Relaxed structures from a DFT study of these cases:
- a 2-atom Sn cluster on TiN(111), with a full layer of F in the places of the next N
- a single Sn adatom on TiN(111), with a full layer of F in the places of the next N
- a 3-atom Sn cluster on TiN(111), with a full layer of F in the places of the next N
- a 4-atom Sn cluster on TiN(111), with a full layer of F in the places of the next N

They can include metastable forms and reference structures, such as a clean host or a free molecule. Learned potentials proposed many of the starting structures, and made any amorphous part.

A slab (F12N36O12Sn3Ti48, net moment 2 μB), relaxed in r2SCAN+rVV10 with the first 48 atoms held:
111
Lattice="10.3475 0 0 -5.1737 8.9612 0 0 0 27.9" pbc="T T F"
O 1.725 0 2
O 6.898 0 2
O -0.862 1.494 2
O 4.311 1.494 2
O 1.725 2.987 2
O 6.898 2.987 2
O -0.862 4.481 2
O 4.311 4.481 2
O -3.449 5.974 2
O 1.725 5.974 2
O -0.862 7.468 2
O 4.311 7.468 2
Ti 3.449 0 2.95
Ti 8.623 0 2.95
Ti 0.862 1.494 2.95
Ti 6.036 1.494 2.95
Ti -1.725 2.987 2.95
Ti 3.449 2.987 2.95
Ti 0.862 4.481 2.95
Ti 6.036 4.481 2.95
Ti -1.725 5.974 2.95
Ti 3.449 5.974 2.95
Ti -4.312 7.468 2.95
Ti 0.862 7.468 2.95
N 0 0 4.17
N 5.174 0 4.17
N 2.587 1.494 4.17
N 7.761 1.494 4.17
N 0 2.987 4.17
N 5.174 2.987 4.17
N -2.587 4.481 4.17
N 2.587 4.481 4.17
N 0 5.974 4.17
N 5.174 5.974 4.17
N -2.587 7.468 4.17
N 2.587 7.468 4.17
Ti 1.725 0 5.389
Ti 6.898 0 5.389
Ti -0.862 1.494 5.389
Ti 4.311 1.494 5.389
Ti 1.725 2.987 5.389
Ti 6.898 2.987 5.389
Ti -0.862 4.481 5.389
Ti 4.311 4.481 5.389
Ti -3.449 5.974 5.389
Ti 1.725 5.974 5.389
Ti -0.862 7.468 5.389
Ti 4.311 7.468 5.389
N 3.449 0 6.624
N 8.623 0 6.625
N 0.863 1.494 6.625
N 6.036 1.494 6.624
N -1.725 2.987 6.624
N 3.449 2.987 6.625
N 0.862 4.481 6.625
N 6.036 4.481 6.625
N -1.725 5.975 6.625
N 3.45 5.974 6.624
N -4.311 7.467 6.624
N 0.862 7.468 6.625
Ti 0 0 7.871
Ti 5.173 0 7.871
Ti 2.587 1.492 7.876
Ti 7.761 1.495 7.876
Ti -0.001 2.988 7.874
Ti 5.173 2.987 7.875
Ti -2.586 4.48 7.872
Ti 2.588 4.482 7.872
Ti 0 5.974 7.876
Ti 5.172 5.974 7.876
Ti -2.586 7.469 7.874
Ti 2.588 7.467 7.874
N 1.728 0.003 9.078
N -0.863 1.495 9.082
N 4.311 1.493 9.08
N 1.724 2.987 9.085
N 6.899 2.986 9.08
N -0.864 4.48 9.079
N 4.311 4.482 9.082
N -3.45 5.975 9.085
N 1.724 5.974 9.08
N -0.863 7.468 9.082
N 4.312 7.467 9.08
N 1.726 8.959 9.083
Ti 3.451 0.001 10.17
Ti 0.859 1.489 10.17
Ti 6.035 1.491 10.166
Ti -1.725 2.99 10.17
Ti 3.451 2.988 10.168
Ti 0.858 4.484 10.168
Ti 6.038 4.475 10.168
Ti -1.722 5.972 10.17
Ti 3.444 5.975 10.168
Ti -4.311 7.48 10.166
Ti 0.861 7.466 10.17
Ti 3.455 8.959 10.17
F 0 0 11.428
F 5.175 0 11.422
F 2.587 1.496 11.42
F 7.761 1.492 11.417
F 0.001 2.987 11.419
F 5.177 2.976 11.418
F -2.587 4.482 11.425
F 2.579 4.48 11.419
F -0.001 5.974 11.425
F 5.178 5.986 11.408
F -2.587 7.467 11.419
F 2.587 7.468 11.422
Sn 5.969 3.364 14.684
Sn 5.357 6.133 14.68
Sn 3.277 4.218 14.862

A slab (F12N36O12Sn3Ti48, net moment 2 μB), relaxed in RPBE with the first 48 atoms held:
111
Lattice="10.3475 0 0 -5.1737 8.9612 0 0 0 27.9" pbc="T T F"
O 1.725 0 2
O 6.898 0 2
O -0.862 1.494 2
O 4.311 1.494 2
O 1.725 2.987 2
O 6.898 2.987 2
O -0.862 4.481 2
O 4.311 4.481 2
O -3.449 5.974 2
O 1.725 5.974 2
O -0.862 7.468 2
O 4.311 7.468 2
Ti 3.449 0 2.95
Ti 8.623 0 2.95
Ti 0.862 1.494 2.95
Ti 6.036 1.494 2.95
Ti -1.725 2.987 2.95
Ti 3.449 2.987 2.95
Ti 0.862 4.481 2.95
Ti 6.036 4.481 2.95
Ti -1.725 5.974 2.95
Ti 3.449 5.974 2.95
Ti -4.312 7.468 2.95
Ti 0.862 7.468 2.95
N 0 0 4.17
N 5.174 0 4.17
N 2.587 1.494 4.17
N 7.761 1.494 4.17
N 0 2.987 4.17
N 5.174 2.987 4.17
N -2.587 4.481 4.17
N 2.587 4.481 4.17
N 0 5.974 4.17
N 5.174 5.974 4.17
N -2.587 7.468 4.17
N 2.587 7.468 4.17
Ti 1.725 0 5.389
Ti 6.898 0 5.389
Ti -0.862 1.494 5.389
Ti 4.311 1.494 5.389
Ti 1.725 2.987 5.389
Ti 6.898 2.987 5.389
Ti -0.862 4.481 5.389
Ti 4.311 4.481 5.389
Ti -3.449 5.974 5.389
Ti 1.725 5.974 5.389
Ti -0.862 7.468 5.389
Ti 4.311 7.468 5.389
N 3.448 0.002 6.659
N 0.864 1.494 6.657
N 6.035 1.494 6.663
N -1.726 2.989 6.659
N 3.449 2.986 6.658
N 0.862 4.481 6.663
N 6.037 4.48 6.658
N -1.725 5.973 6.658
N 3.449 5.976 6.659
N -4.312 7.468 6.663
N 0.864 7.468 6.657
N 3.449 8.96 6.658
Ti -0.003 0.006 7.924
Ti 2.585 1.494 7.924
Ti 7.766 1.493 7.924
Ti -0.001 2.982 7.924
Ti 5.171 2.993 7.925
Ti -2.588 4.482 7.925
Ti 2.593 4.479 7.924
Ti -0.002 5.98 7.924
Ti 5.172 5.968 7.924
Ti -2.582 7.466 7.924
Ti 2.585 7.47 7.925
Ti -0.002 8.955 7.923
N -0.862 1.493 9.136
N 4.313 4.48 9.137
N -0.862 7.467 9.136
N 1.726 0.005 9.168
N 4.307 1.495 9.17
N 1.727 2.983 9.162
N 6.9 2.992 9.168
N -0.867 4.481 9.17
N -3.447 5.97 9.164
N 1.726 5.979 9.167
N 4.307 7.468 9.17
N 1.727 8.957 9.162
Ti 8.63 0.025 10.27
Ti 0.838 1.498 10.27
Ti 6.041 1.488 10.268
Ti 3.455 3.012 10.27
Ti 8.635 2.962 10.27
Ti 0.867 4.477 10.269
Ti 6.013 4.485 10.271
Ti 3.459 5.95 10.27
Ti -1.717 6 10.269
Ti -4.307 7.465 10.269
Ti 0.838 7.473 10.27
Ti -1.712 8.937 10.27
F 2.587 1.493 11.545
F -2.583 4.482 11.545
F 2.587 7.468 11.544
F 5.176 0.006 11.587
F 7.755 1.494 11.59
F 0.002 2.994 11.586
F 5.175 2.978 11.578
F 2.579 4.482 11.591
F 0.003 5.969 11.579
F 5.172 5.983 11.587
F -2.593 7.47 11.59
F -5.171 8.956 11.579
Sn -2.701 5.076 15.806
Sn 4.806 5.632 15.788
Sn 5.745 2.896 15.894

A slab (F12N36O12Sn3Ti48, net moment 2 μB), relaxed in PBEsol with the first 48 atoms held:
111
Lattice="10.3475 0 0 -5.1737 8.9612 0 0 0 27.9" pbc="T T F"
O 1.725 0 2
O 6.898 0 2
O -0.862 1.494 2
O 4.311 1.494 2
O 1.725 2.987 2
O 6.898 2.987 2
O -0.862 4.481 2
O 4.311 4.481 2
O -3.449 5.974 2
O 1.725 5.974 2
O -0.862 7.468 2
O 4.311 7.468 2
Ti 3.449 0 2.95
Ti 8.623 0 2.95
Ti 0.862 1.494 2.95
Ti 6.036 1.494 2.95
Ti -1.725 2.987 2.95
Ti 3.449 2.987 2.95
Ti 0.862 4.481 2.95
Ti 6.036 4.481 2.95
Ti -1.725 5.974 2.95
Ti 3.449 5.974 2.95
Ti -4.312 7.468 2.95
Ti 0.862 7.468 2.95
N 0 0 4.17
N 5.174 0 4.17
N 2.587 1.494 4.17
N 7.761 1.494 4.17
N 0 2.987 4.17
N 5.174 2.987 4.17
N -2.587 4.481 4.17
N 2.587 4.481 4.17
N 0 5.974 4.17
N 5.174 5.974 4.17
N -2.587 7.468 4.17
N 2.587 7.468 4.17
Ti 1.725 0 5.389
Ti 6.898 0 5.389
Ti -0.862 1.494 5.389
Ti 4.311 1.494 5.389
Ti 1.725 2.987 5.389
Ti 6.898 2.987 5.389
Ti -0.862 4.481 5.389
Ti 4.311 4.481 5.389
Ti -3.449 5.974 5.389
Ti 1.725 5.974 5.389
Ti -0.862 7.468 5.389
Ti 4.311 7.468 5.389
N 3.448 0.001 6.612
N 0.864 1.494 6.611
N 6.036 1.494 6.615
N -1.725 2.989 6.612
N 3.449 2.986 6.612
N 0.862 4.481 6.615
N 6.037 4.481 6.612
N -1.725 5.973 6.612
N 3.449 5.976 6.612
N -4.312 7.468 6.615
N 0.864 7.468 6.611
N 3.449 8.96 6.611
Ti -0.003 0.005 7.849
Ti 2.586 1.494 7.849
Ti 7.765 1.493 7.85
Ti -0.001 2.982 7.849
Ti -2.589 4.482 7.85
Ti 2.592 4.48 7.849
Ti -0.002 5.979 7.849
Ti 2.586 7.469 7.849
Ti -0.002 8.956 7.849
Ti 5.172 2.993 7.851
Ti 5.173 5.969 7.851
Ti -2.582 7.467 7.85
N -0.862 1.493 9.035
N 4.313 4.48 9.037
N -0.861 7.468 9.034
N 1.726 0.004 9.056
N 4.308 1.495 9.058
N 1.726 2.984 9.052
N 6.899 2.991 9.058
N -0.866 4.481 9.058
N -3.448 5.97 9.055
N 1.725 5.978 9.055
N 4.308 7.468 9.058
N 1.726 8.957 9.052
Ti 8.628 0.018 10.126
Ti 0.845 1.496 10.126
Ti 6.04 1.489 10.124
Ti 3.453 3.005 10.126
Ti 8.632 2.969 10.126
Ti 0.866 4.478 10.124
Ti 6.019 4.483 10.13
Ti -1.718 5.993 10.126
Ti 3.455 5.956 10.126
Ti -4.308 7.467 10.125
Ti 0.844 7.471 10.126
Ti -1.716 8.944 10.126
F 5.175 0.003 11.385
F 2.586 1.493 11.358
F 7.758 1.493 11.389
F 0.002 2.991 11.385
F 5.172 2.977 11.381
F -2.579 4.481 11.36
F 2.581 4.481 11.389
F 0.002 5.971 11.38
F 5.17 5.985 11.386
F -2.59 7.47 11.389
F 2.586 7.468 11.358
F -5.172 8.959 11.381
Sn -2.757 5.096 14.991
Sn 4.805 5.585 15.004
Sn 5.775 2.932 15.082

A slab (F12N36O12Sn3Ti48, net moment 2 μB), relaxed in RPBE with the first 48 atoms held:
111
Lattice="10.3475 0 0 -5.1737 8.9612 0 0 0 27.9" pbc="T T F"
O 1.725 0 2
O 6.898 0 2
O -0.862 1.494 2
O 4.311 1.494 2
O 1.725 2.987 2
O 6.898 2.987 2
O -0.862 4.481 2
O 4.311 4.481 2
O -3.449 5.974 2
O 1.725 5.974 2
O -0.862 7.468 2
O 4.311 7.468 2
Ti 3.449 0 2.95
Ti 8.623 0 2.95
Ti 0.862 1.494 2.95
Ti 6.036 1.494 2.95
Ti -1.725 2.987 2.95
Ti 3.449 2.987 2.95
Ti 0.862 4.481 2.95
Ti 6.036 4.481 2.95
Ti -1.725 5.974 2.95
Ti 3.449 5.974 2.95
Ti -4.312 7.468 2.95
Ti 0.862 7.468 2.95
N 0 0 4.17
N 5.174 0 4.17
N 2.587 1.494 4.17
N 7.761 1.494 4.17
N 0 2.987 4.17
N 5.174 2.987 4.17
N -2.587 4.481 4.17
N 2.587 4.481 4.17
N 0 5.974 4.17
N 5.174 5.974 4.17
N -2.587 7.468 4.17
N 2.587 7.468 4.17
Ti 1.725 0 5.389
Ti 6.898 0 5.389
Ti -0.862 1.494 5.389
Ti 4.311 1.494 5.389
Ti 1.725 2.987 5.389
Ti 6.898 2.987 5.389
Ti -0.862 4.481 5.389
Ti 4.311 4.481 5.389
Ti -3.449 5.974 5.389
Ti 1.725 5.974 5.389
Ti -0.862 7.468 5.389
Ti 4.311 7.468 5.389
N 3.449 -0.001 6.658
N 8.622 0.001 6.659
N 0.863 1.494 6.663
N 6.037 1.493 6.659
N -1.725 2.986 6.658
N 3.448 2.988 6.659
N 0.864 4.48 6.659
N 6.036 4.481 6.662
N -1.726 5.975 6.659
N 3.449 5.973 6.658
N -4.31 7.468 6.658
N 0.862 7.468 6.662
Ti 5.17 0.005 7.925
Ti 2.592 1.492 7.924
Ti 7.761 1.495 7.925
Ti -0.004 2.991 7.924
Ti 5.172 2.983 7.924
Ti -2.582 4.479 7.925
Ti 2.587 4.482 7.925
Ti -0.002 5.97 7.923
Ti 5.17 5.979 7.924
Ti -2.586 7.47 7.925
Ti 2.592 7.466 7.924
Ti 5.172 8.957 7.924
N 4.311 1.493 9.141
N -0.862 4.48 9.14
N 4.311 7.467 9.141
N 6.9 0.003 9.17
N 9.481 1.494 9.165
N 1.726 2.991 9.17
N 6.901 2.984 9.162
N 4.308 4.481 9.164
N -3.447 5.978 9.169
N 1.728 5.971 9.163
N -0.866 7.469 9.165
N -3.446 8.958 9.162
Ti 3.457 0.018 10.27
Ti 0.861 1.488 10.269
Ti 6.014 1.5 10.27
Ti -1.716 3.005 10.27
Ti 3.464 2.969 10.27
Ti 0.841 4.487 10.27
Ti 6.035 4.475 10.269
Ti -1.71 5.957 10.27
Ti 3.459 5.99 10.269
Ti 0.86 7.461 10.268
Ti 6.015 7.473 10.27
Ti 3.465 8.945 10.269
F 2.587 4.48 11.549
F -2.587 7.467 11.55
F 0.003 0.005 11.589
F 2.582 1.495 11.582
F 7.761 1.493 11.55
F 0.004 2.983 11.578
F 5.176 2.992 11.588
F 7.755 4.482 11.581
F 0.002 5.979 11.589
F 5.178 5.97 11.579
F 2.582 7.469 11.582
F 0.004 8.957 11.579
Sn 6.715 0.355 15.705
Sn 2.926 6.773 15.654
Sn 2.305 8.033 18.18

A slab (F12N36O12Sn3Ti48, net moment 2 μB), relaxed in PBEsol with the first 48 atoms held:
111
Lattice="10.3475 0 0 -5.1737 8.9612 0 0 0 27.9" pbc="T T F"
O 1.725 0 2
O 6.898 0 2
O -0.862 1.494 2
O 4.311 1.494 2
O 1.725 2.987 2
O 6.898 2.987 2
O -0.862 4.481 2
O 4.311 4.481 2
O -3.449 5.974 2
O 1.725 5.974 2
O -0.862 7.468 2
O 4.311 7.468 2
Ti 3.449 0 2.95
Ti 8.623 0 2.95
Ti 0.862 1.494 2.95
Ti 6.036 1.494 2.95
Ti -1.725 2.987 2.95
Ti 3.449 2.987 2.95
Ti 0.862 4.481 2.95
Ti 6.036 4.481 2.95
Ti -1.725 5.974 2.95
Ti 3.449 5.974 2.95
Ti -4.312 7.468 2.95
Ti 0.862 7.468 2.95
N 0 0 4.17
N 5.174 0 4.17
N 2.587 1.494 4.17
N 7.761 1.494 4.17
N 0 2.987 4.17
N 5.174 2.987 4.17
N -2.587 4.481 4.17
N 2.587 4.481 4.17
N 0 5.974 4.17
N 5.174 5.974 4.17
N -2.587 7.468 4.17
N 2.587 7.468 4.17
Ti 1.725 0 5.389
Ti 6.898 0 5.389
Ti -0.862 1.494 5.389
Ti 4.311 1.494 5.389
Ti 1.725 2.987 5.389
Ti 6.898 2.987 5.389
Ti -0.862 4.481 5.389
Ti 4.311 4.481 5.389
Ti -3.449 5.974 5.389
Ti 1.725 5.974 5.389
Ti -0.862 7.468 5.389
Ti 4.311 7.468 5.389
N 3.449 -0.001 6.611
N 8.622 0.001 6.612
N 0.863 1.494 6.615
N 6.037 1.494 6.612
N 3.448 2.988 6.612
N 8.622 2.986 6.611
N 0.864 4.48 6.612
N 6.036 4.481 6.615
N -1.726 5.975 6.612
N 3.449 5.973 6.611
N -4.31 7.467 6.612
N 0.863 7.468 6.615
Ti 5.17 0.005 7.85
Ti 2.592 1.492 7.85
Ti 7.761 1.495 7.849
Ti -0.004 2.991 7.849
Ti 5.172 2.983 7.85
Ti 2.587 4.483 7.849
Ti -0.002 5.97 7.849
Ti 5.17 5.979 7.849
Ti -2.586 7.47 7.849
Ti 2.592 7.466 7.849
Ti 5.172 8.957 7.85
Ti -2.582 4.479 7.85
N 4.311 1.492 9.035
N -0.862 4.48 9.034
N 4.311 7.466 9.035
N 6.9 0.003 9.06
N 9.482 1.496 9.054
N 1.726 2.991 9.059
N 6.901 2.984 9.053
N 4.308 4.481 9.055
N -3.448 5.978 9.059
N 1.728 5.971 9.053
N -0.867 7.469 9.054
N -3.447 8.958 9.052
Ti 3.454 0.016 10.126
Ti 0.861 1.488 10.125
Ti 6.016 1.5 10.127
Ti -1.717 3.004 10.126
Ti 3.463 2.971 10.127
Ti 0.843 4.487 10.126
Ti 6.035 4.475 10.126
Ti -1.711 5.959 10.126
Ti 3.458 5.987 10.126
Ti 0.858 7.461 10.123
Ti 6.017 7.473 10.126
Ti 3.465 8.948 10.124
F 0.001 0.004 11.391
F 2.582 1.495 11.384
F 7.764 1.494 11.359
F 0.003 2.984 11.381
F 5.176 2.992 11.39
F 2.584 4.478 11.357
F 7.757 4.482 11.384
F 0.003 5.979 11.391
F 5.18 5.972 11.382
F -2.587 7.467 11.357
F 2.581 7.472 11.384
F 0 8.955 11.382
Sn 6.802 0.202 14.76
Sn 2.983 6.671 14.76
Sn 2.353 7.94 17.204

A slab (F12N36O12Sn4Ti48), relaxed in r2SCAN+rVV10 with the first 48 atoms held:
112
Lattice="10.3475 0 0 -5.1737 8.9612 0 0 0 27.9" pbc="T T F"
O 1.725 0 2
O 6.898 0 2
O -0.862 1.494 2
O 4.311 1.494 2
O 1.725 2.987 2
O 6.898 2.987 2
O -0.862 4.481 2
O 4.311 4.481 2
O -3.449 5.974 2
O 1.725 5.974 2
O -0.862 7.468 2
O 4.311 7.468 2
Ti 3.449 0 2.95
Ti 8.623 0 2.95
Ti 0.862 1.494 2.95
Ti 6.036 1.494 2.95
Ti -1.725 2.987 2.95
Ti 3.449 2.987 2.95
Ti 0.862 4.481 2.95
Ti 6.036 4.481 2.95
Ti -1.725 5.974 2.95
Ti 3.449 5.974 2.95
Ti -4.312 7.468 2.95
Ti 0.862 7.468 2.95
N 0 0 4.17
N 5.174 0 4.17
N 2.587 1.494 4.17
N 7.761 1.494 4.17
N 0 2.987 4.17
N 5.174 2.987 4.17
N -2.587 4.481 4.17
N 2.587 4.481 4.17
N 0 5.974 4.17
N 5.174 5.974 4.17
N -2.587 7.468 4.17
N 2.587 7.468 4.17
Ti 1.725 0 5.389
Ti 6.898 0 5.389
Ti -0.862 1.494 5.389
Ti 4.311 1.494 5.389
Ti 1.725 2.987 5.389
Ti 6.898 2.987 5.389
Ti -0.862 4.481 5.389
Ti 4.311 4.481 5.389
Ti -3.449 5.974 5.389
Ti 1.725 5.974 5.389
Ti -0.862 7.468 5.389
Ti 4.311 7.468 5.389
N 3.45 0 6.625
N 8.623 0.001 6.625
N 0.862 1.493 6.624
N 6.036 1.493 6.624
N -1.724 2.987 6.625
N 3.45 2.987 6.625
N 0.862 4.481 6.624
N 6.035 4.481 6.624
N -1.724 5.974 6.625
N 3.45 5.974 6.625
N -4.312 7.468 6.624
N 0.862 7.468 6.624
Ti 0.003 -0.001 7.876
Ti 5.176 0 7.875
Ti 2.585 1.494 7.875
Ti 7.759 1.494 7.875
Ti 0.002 2.988 7.872
Ti 5.176 2.987 7.872
Ti 2.585 4.481 7.875
Ti 7.758 4.48 7.875
Ti 0.002 5.974 7.875
Ti 5.176 5.975 7.875
Ti -2.589 7.468 7.872
Ti 2.586 7.468 7.872
N 1.721 0 9.077
N 6.897 0.002 9.079
N -0.861 1.494 9.086
N 4.314 1.493 9.085
N 1.725 2.985 9.077
N 6.899 2.99 9.076
N -0.86 4.481 9.085
N 4.313 4.481 9.086
N 1.723 5.972 9.078
N 6.895 5.975 9.079
N -0.86 7.468 9.086
N 4.313 7.468 9.085
Ti 3.438 0.003 10.166
Ti 8.617 0 10.169
Ti 0.869 1.494 10.172
Ti 6.045 1.503 10.168
Ti 3.445 2.985 10.172
Ti 8.617 2.989 10.172
Ti 0.871 4.474 10.167
Ti 6.042 4.478 10.172
Ti -1.734 5.972 10.166
Ti 3.442 5.974 10.169
Ti -4.308 7.469 10.171
Ti 0.873 7.467 10.166
F 5.173 0.008 11.402
F 10.345 0 11.416
F 2.588 1.491 11.426
F 7.764 1.492 11.424
F -0.001 2.987 11.414
F 5.172 2.988 11.416
F -2.585 4.484 11.426
F 2.59 4.482 11.424
F -0.001 5.967 11.404
F 5.172 5.975 11.414
F -2.586 7.467 11.436
F 2.59 7.468 11.439
Sn 0.024 5.985 14.599
Sn -2.393 7.457 14.6
Sn 2.428 7.481 14.587
Sn 0.01 8.953 14.596

A slab (F12N36O12Sn4Ti48), relaxed in r2SCAN+rVV10 with the first 48 atoms held:
112
Lattice="10.3475 0 0 -5.1737 8.9612 0 0 0 27.9" pbc="T T F"
O 1.725 0 2
O 6.898 0 2
O -0.862 1.494 2
O 4.311 1.494 2
O 1.725 2.987 2
O 6.898 2.987 2
O -0.862 4.481 2
O 4.311 4.481 2
O -3.449 5.974 2
O 1.725 5.974 2
O -0.862 7.468 2
O 4.311 7.468 2
Ti 3.449 0 2.95
Ti 8.623 0 2.95
Ti 0.862 1.494 2.95
Ti 6.036 1.494 2.95
Ti -1.725 2.987 2.95
Ti 3.449 2.987 2.95
Ti 0.862 4.481 2.95
Ti 6.036 4.481 2.95
Ti -1.725 5.974 2.95
Ti 3.449 5.974 2.95
Ti -4.312 7.468 2.95
Ti 0.862 7.468 2.95
N 0 0 4.17
N 5.174 0 4.17
N 2.587 1.494 4.17
N 7.761 1.494 4.17
N 0 2.987 4.17
N 5.174 2.987 4.17
N -2.587 4.481 4.17
N 2.587 4.481 4.17
N 0 5.974 4.17
N 5.174 5.974 4.17
N -2.587 7.468 4.17
N 2.587 7.468 4.17
Ti 1.725 0 5.389
Ti 6.898 0 5.389
Ti -0.862 1.494 5.389
Ti 4.311 1.494 5.389
Ti 1.725 2.987 5.389
Ti 6.898 2.987 5.389
Ti -0.862 4.481 5.389
Ti 4.311 4.481 5.389
Ti -3.449 5.974 5.389
Ti 1.725 5.974 5.389
Ti -0.862 7.468 5.389
Ti 4.311 7.468 5.389
N 3.451 0 6.623
N 8.622 -0.001 6.628
N 0.862 1.496 6.623
N 6.035 1.492 6.625
N -1.723 2.988 6.623
N 3.449 2.987 6.629
N 0.862 4.479 6.625
N 6.036 4.482 6.623
N -1.725 5.974 6.629
N 3.45 5.975 6.623
N 0.862 7.47 6.624
N 6.035 7.466 6.625
Ti 0.008 0.001 7.876
Ti 2.583 1.487 7.872
Ti 7.758 1.501 7.873
Ti -0.001 2.986 7.873
Ti 5.18 2.989 7.875
Ti 2.585 4.487 7.875
Ti 7.757 4.473 7.875
Ti 0.007 5.975 7.873
Ti 5.173 5.973 7.87
Ti -2.589 7.474 7.875
Ti 2.583 7.461 7.874
Ti -0.001 8.96 7.873
N 1.723 0.001 9.06
N -0.859 1.501 9.082
N 4.313 1.488 9.091
N 1.719 2.986 9.094
N 6.901 2.991 9.061
N -0.861 4.476 9.09
N 4.316 4.484 9.082
N 1.728 5.975 9.061
N 6.893 5.974 9.094
N -0.861 7.474 9.083
N 4.312 7.462 9.091
N 1.719 8.959 9.094
Ti 8.632 0.01 10.166
Ti 0.866 1.468 10.175
Ti 6.049 1.523 10.169
Ti 3.455 2.992 10.172
Ti 8.602 2.982 10.172
Ti 0.874 4.505 10.172
Ti 6.039 4.457 10.174
Ti -1.719 5.98 10.169
Ti 3.431 5.96 10.17
Ti 0.864 7.439 10.169
Ti -4.303 7.493 10.174
Ti -1.755 8.956 10.17
F 5.168 0.005 11.38
F 10.336 0 11.439
F 2.589 1.5 11.422
F 7.765 1.487 11.445
F 0.001 2.989 11.392
F 5.168 2.984 11.437
F -2.583 4.487 11.422
F 2.586 4.472 11.433
F 5.175 5.975 11.392
F -2.584 7.457 11.433
F 2.596 7.471 11.411
F -0.011 5.972 11.452
Sn 5.176 0.12 14.577
Sn 7.764 1.266 14.601
Sn -0.139 6.253 14.585
Sn 2.448 7.401 14.612

A slab (F12N36O12Sn4Ti48), relaxed in r2SCAN+rVV10 with the first 48 atoms held:
112
Lattice="10.3475 0 0 -5.1737 8.9612 0 0 0 27.9" pbc="T T F"
O 1.725 0 2
O 6.898 0 2
O -0.862 1.494 2
O 4.311 1.494 2
O 1.725 2.987 2
O 6.898 2.987 2
O -0.862 4.481 2
O 4.311 4.481 2
O -3.449 5.974 2
O 1.725 5.974 2
O -0.862 7.468 2
O 4.311 7.468 2
Ti 3.449 0 2.95
Ti 8.623 0 2.95
Ti 0.862 1.494 2.95
Ti 6.036 1.494 2.95
Ti -1.725 2.987 2.95
Ti 3.449 2.987 2.95
Ti 0.862 4.481 2.95
Ti 6.036 4.481 2.95
Ti -1.725 5.974 2.95
Ti 3.449 5.974 2.95
Ti -4.312 7.468 2.95
Ti 0.862 7.468 2.95
N 0 0 4.17
N 5.174 0 4.17
N 2.587 1.494 4.17
N 7.761 1.494 4.17
N 0 2.987 4.17
N 5.174 2.987 4.17
N -2.587 4.481 4.17
N 2.587 4.481 4.17
N 0 5.974 4.17
N 5.174 5.974 4.17
N -2.587 7.468 4.17
N 2.587 7.468 4.17
Ti 1.725 0 5.389
Ti 6.898 0 5.389
Ti -0.862 1.494 5.389
Ti 4.311 1.494 5.389
Ti 1.725 2.987 5.389
Ti 6.898 2.987 5.389
Ti -0.862 4.481 5.389
Ti 4.311 4.481 5.389
Ti -3.449 5.974 5.389
Ti 1.725 5.974 5.389
Ti -0.862 7.468 5.389
Ti 4.311 7.468 5.389
N 3.45 0.001 6.626
N 8.624 0 6.625
N 0.862 1.493 6.623
N 6.035 1.494 6.624
N -1.724 2.988 6.626
N 3.45 2.987 6.625
N 0.862 4.481 6.624
N 6.036 4.481 6.623
N -1.724 5.974 6.625
N 3.45 5.975 6.626
N -4.312 7.468 6.625
N 0.862 7.468 6.623
Ti 0.002 0.001 7.874
Ti 2.583 1.495 7.873
Ti 7.759 1.493 7.874
Ti 0.004 2.986 7.873
Ti 5.176 2.989 7.873
Ti 2.585 4.48 7.873
Ti 7.757 4.482 7.875
Ti 0.003 5.976 7.872
Ti 5.178 5.973 7.873
Ti -2.589 7.467 7.874
Ti 2.584 7.469 7.873
Ti 0.004 8.96 7.873
N 1.722 0.001 9.079
N -0.859 1.492 9.084
N 4.314 1.496 9.09
N 1.721 2.986 9.073
N 6.896 2.988 9.08
N -0.861 4.481 9.088
N 4.314 4.48 9.084
N 1.721 5.975 9.078
N 6.897 5.973 9.076
N -0.858 7.469 9.082
N 4.314 7.468 9.09
N 1.723 8.96 9.074
Ti 8.611 0.004 10.17
Ti 0.87 1.498 10.17
Ti 6.05 1.488 10.171
Ti 3.434 2.992 10.167
Ti 8.617 2.981 10.168
Ti 0.874 4.476 10.169
Ti 6.043 4.484 10.171
Ti -1.733 5.982 10.165
Ti 3.44 5.969 10.167
Ti -4.298 7.465 10.171
Ti 0.87 7.472 10.17
Ti -1.731 8.958 10.169
F 5.17 0.001 11.417
F 10.345 0 11.409
F 2.591 1.493 11.424
F 7.767 1.492 11.432
F -0.003 2.989 11.418
F 5.161 2.982 11.403
F -2.57 4.487 11.416
F 2.589 4.482 11.433
F -0.002 5.973 11.411
F 5.162 5.974 11.417
F -2.577 7.468 11.433
F 2.591 7.465 11.425
Sn 6.54 3.566 14.59
Sn 6.304 6.385 14.641
Sn 6.743 2.274 17.095
Sn 6.495 5.085 17.145
